Task: estimate the r2SCAN+rVV10 result for monoclinic CdMgSr3As2Se2 (No. 10).
Answer: crystal density 4.76 g/cm³, E_hull (compound itself excluded from the hull) -2 meV per atom and E_coh 3.88 eV/atom

Q: What does r2SCAN give for trigonal Nb13Ag2S24 (No. 156)?
A: The crystal density is 4.56 g/cm³, the E_hull (compound itself excluded from the hull) is 0 meV per atom, the E_coh is 5.31 eV/atom and the Fermi-level density of states is 0.26 per eV per atom.

Q: What does r2SCAN give for Ac2GaAlO6 (Fm-3m)?
A: The crystal density is 9.04 g/cm³, the E_hull (compound itself excluded from the hull) is -2 meV per atom and the E_coh is 6.33 eV/atom.

Q: What does r2SCAN give for tetragonal Be2AsBr (No. 122)?
A: The crystal density is 3.83 g/cm³, the E_hull (compound itself excluded from the hull) is 121 meV per atom and the E_coh is 3.38 eV/atom.